Computed values

Cr3Ge [Pm-3n], Pd substituting for Ge, 12.5% Pd by TASK -> density of states within about 0.4 eV of the Fermi level 0.711 states/eV per atom
Mg$_2$ScTi$_3$S$_8$ [R$\bar{3}$m, No. 166], point defect Se$_{S}$ (next to 1 Mg and 3 Ti), 1/16 substitution by PBEsol (remark: doubtful: the average over energy may be far from the value at the Fermi level itself, and can even change the other way) -> density of states within about 0.4 eV of the Fermi level 0.618 states/eV per atom
Ta$_4$CoAl [P4/mcc, No. 124], neutral point defect Co$_{Al}$, cell size N$_{atoms}$ = 24 by optPBE-vdW -> density of states within about 0.4 eV of the Fermi level 0.961 states/eV per atom
Ti$_4$AlC$_3$ [P6$_3$/mmc, No. 194], point defect Hf$_{Ti}$ (3-fold site), doped with 12.5% hafnium by r2SCAN+SOC -> density of states within about 0.4 eV of the Fermi level 0.257 states/eV per atom
In$_3$S$_4$ [I4$_1$/amd, No. 141], point defect Al$_{In}$ (4-fold site), 1/12 substitution by r2SCAN -> density of states within about 0.4 eV of the Fermi level 0.222 states/eV per atom
Au4Ga3Sn3 [P3m1], neutral Ga-on-Au antisite (site 2 of 4), 40-atom cell by PBEsol -> density of states within about 0.4 eV of the Fermi level 0.342 states/eV per atom
Cu$_3$AsS$_2$Se$_2$ [C2, No. 5], point defect P$_{As}$, 1/4 substitution by PBEsol -> density of states within about 0.4 eV of the Fermi level 0.285 states/eV per atom
WMo₂ReSe₈ [Pm, monoclinic] by TM -> density of states within about 0.4 eV of the Fermi level 0.473 states/eV per atom
ZrB$_2$ [P$\bar{3}$m1, No. 164], point defect Sc$_{Zr}$, 1/18 substitution by PBEsol -> density of states within about 0.4 eV of the Fermi level 0.078 states/eV per atom
AgAu$_3$Sn [C2/c, No. 15] by HSE06 -> density of states within about 0.4 eV of the Fermi level 0.236 states/eV per atom
MnPt$_7$ [I4/mmm, No. 139], neutral point defect V$_{Mn}$, cell size N$_{atoms}$ = 32 by r2SCAN -> density of states within about 0.4 eV of the Fermi level 1.039 states/eV per atom, spin polarisation near the Fermi level -0.16 %, largest spin moment on one atom 4.316 μB
TaNb$_7$C$_4$ [P$\bar{1}$, No. 2], distant pair by r2SCAN -> density of states within about 0.4 eV of the Fermi level 0.350 states/eV per atom
BaAg2InSe4 [I-42m], neutral In vacancy, 32-atom cell by HSE12s -> density of states within about 0.4 eV of the Fermi level 0.318 states/eV per atom
CoPtNi$_3$Al$_3$ [P4mm, No. 99], neutral point defect V$_{Al}$ (site 1 of 3), cell size N$_{atoms}$ = 32 by BEEF-vdW -> density of states within about 0.4 eV of the Fermi level 0.700 states/eV per atom
CaZn$_4$Si$_3$ [P4/mmm, No. 123] by r2SCAN+D3(BJ)-ATM -> density of states within about 0.4 eV of the Fermi level 0.170 states/eV per atom
Fe$_6$CoPt [P4/mmm, No. 123] by LDA -> density of states within about 0.4 eV of the Fermi level 0.710 states/eV per atom, spin polarisation near the Fermi level -43.67 %, largest spin moment on one atom 2.788 μB
Zr$_4$Co$_7$Ge$_6$ [Im$\bar{3}$m, No. 229] by r2SCAN+SOC -> density of states within about 0.4 eV of the Fermi level 0.525 states/eV per atom
Y$_2$ZnAl [Fm$\bar{3}$m, No. 225], neutral point defect V$_{Al}$, cell size N$_{atoms}$ = 32 by LDA -> density of states within about 0.4 eV of the Fermi level 0.801 states/eV per atom
Sr$_2$Pd$_4$CuGa$_3$ [P$\bar{4}$m2, No. 115], point defect Zn$_{Pd}$ (site 1 of 3), doped with 6.25% zinc by r2SCAN -> density of states within about 0.4 eV of the Fermi level 0.450 states/eV per atom
NbAu$_2$ [I4/mmm, No. 139] by HISS -> density of states within about 0.4 eV of the Fermi level 0.535 states/eV per atom
Ca$_5$Bi$_3$ [P6$_3$/mcm, No. 193], point defect Cd$_{Bi}$, 1/12 substitution by LDA -> density of states within about 0.4 eV of the Fermi level 0.387 states/eV per atom
Nb$_5$V$_3$C$_3$N$_5$ [P3m1, No. 156] by r2SCAN+D3(BJ)-ATM -> density of states within about 0.4 eV of the Fermi level 0.490 states/eV per atom
TaPt$_4$Zn$_3$ [P4/mmm, No. 123] by PBEsol -> density of states within about 0.4 eV of the Fermi level 0.333 states/eV per atom
V$_3$Ag$_2$SbS$_6$ [P31m, No. 157] by HSE06 -> density of states within about 0.4 eV of the Fermi level 0.448 states/eV per atom